Ir2P3N (No. 4); DFT (PBEsol); atomic volume 14 Å³/atom
BeZn3S4 (No. 42); SOGGA11; atomic volume 19 Å³/atom